Computed values

According to rev-vdW-DF2, Al adsorbed on free-standing single-layer InSe (remark: depends on the cell's size; the same atoms are lower as another defect; such values missed their lab check) has a (0/1-) charge transition level above the VBM of 2.12 eV, a (0/1-) charge transition level below the CBM of -0.65 eV and a (0/-1) charge transition level relative to the vacuum level of -4.04 eV.

At the DD-r2SCAN level, the boron–hydrogen complex (B(C)–H(i)) in cubic diamond (carbon) (ground-state configuration in each charge state) (remark: the pair may not be bound) shows a (1-/2-) charge transition level above the VBM of 5.26 eV, a pressure coefficient of the (-1/-2) charge transition level with respect to the valence band edge of 4 meV/GPa and a shift per unit pressure of the (-1/-2) trap depth measured from the conduction band edge, EC − ET of 1 meV/GPa.

At the DFT (r2SCAN) level, a vacancy of O next to a vacancy of O in HfZrO4 in Pc (an ordered alloy, in its lowest form at each charge) (remark: the pair may not be bound; its two charges lie on unlike sites or axes; not checked against measurements) shows a (4+/2+) charge transition level above the VBM of 2.91 eV, a pressure coefficient of the (+4/+2) charge transition level with respect to the valence band edge of -6 meV/GPa and a shift per unit pressure of the (+4/+2) trap depth measured from the conduction band edge, EC − ET of 19 meV/GPa.

At the rev-vdW-DF2 level, OH on an outer site of N in free-standing monolayer MoSi2N4 (remark: such values missed their lab check) shows a (1+/0) charge transition level above the VBM of -0.18 eV, a (1+/0) charge transition level below the CBM of 1.94 eV and a (+1/0) charge transition level relative to the vacuum level of -5.76 eV.

At the rev-vdW-DF2 level, O adsorbed on free-standing single-layer BiOCl (remark: the same atoms are lower as another defect; such values missed their lab check) shows a (0/1-) charge transition level above the VBM of 1.66 eV, a (0/1-) charge transition level below the CBM of 1.09 eV, a (0/-1) charge transition level relative to the vacuum level of -6.00 eV, a (1-/2-) charge transition level above the VBM of 1.63 eV, a (1-/2-) charge transition level below the CBM of 1.12 eV and a (-1/-2) charge transition level relative to the vacuum level of -6.03 eV.

At the DD-r2SCAN level, Al on In's site in bixbyite In2O3 in Ia-3 (on the In site with 6 O neighbours at a mean 2.19 Å, net spin 1 μB at charge +1 and 0 μB at charge 0, in a metastable form at charge 0) shows a (1+/0) charge transition level above the VBM of 1.08 eV and a (1+/0) charge transition level below the CBM of 2.44 eV.

According to G₀W₀@r2SCAN + r2SCAN relaxation energies, a carbon atom occupying an aluminum lattice site (C(Al)) in α-aluminum(III) oxide (remark: an unsure finite-size correction; the host's gap may be too narrow; not converged with the cell's size; not checked against measurements) has a (4-/5-) charge transition level above the VBM of 7.50 eV.

According to DD-RSH-CAM, a potassium atom occupying a carbon lattice site (K(C)) in 4H-carborundum in No. 186 (at the 2b Wyckoff position with 4 Si nearest neighbours, average distance 1.88 Å) (remark: a lower state may be missing; an unsure finite-size correction) has a (5+/4+) charge transition level above the VBM of 0.64 eV and a (5+/4+) charge transition level below the CBM of 2.70 eV.

According to DD-r2SCAN, interstitial Rh in monoclinic HfO2 in P21/c (net spin 1 μB at charge +2 and 0 μB at charge +1) has a (2+/1+) charge transition level above the VBM of 2.74 eV and a (2+/1+) charge transition level below the CBM of 3.84 eV.

At the hybrid DFT (HSE06) level, an iron atom occupying a germanium lattice site (Fe(Ge)) in α-quartz germanium(IV) oxide (remark: less sure for a partly filled d or f shell; the host's gap may be too narrow; this method missed its lab check) shows a (1+/0) charge transition level above the VBM of 1.09 eV, a (1+/0) charge transition level below the CBM of 4.77 eV, a (0/1-) charge transition level above the VBM of 2.45 eV and a (0/1-) charge transition level below the CBM of 3.40 eV.

At the dielectric-dependent range-separated hybrid r2SCAN level, Bi adsorbed on free-standing single-layer GaS (remark: the defect holds the carrier little better than the perfect sheet does; such values missed their lab check) shows a (2+/1+) charge transition level above the VBM of -0.12 eV, a (2+/1+) charge transition level below the CBM of 4.41 eV and a (+2/+1) charge transition level relative to the vacuum level of -7.46 eV.

According to r2SCAN with HSE06 band edges + a polaron self-interaction correction, a tantalum atom occupying a zirconium lattice site (Ta(Zr)) in monoclinic zirconium(IV) oxide in No. 14 (remark: spin-orbit coupling matters here, and is left out; less sure for a partly filled d or f shell; the host's gap may be too narrow; this method missed its lab check) has a (1+/0) charge transition level above the VBM of 4.31 eV and a (1+/0) charge transition level below the CBM of 0.90 eV.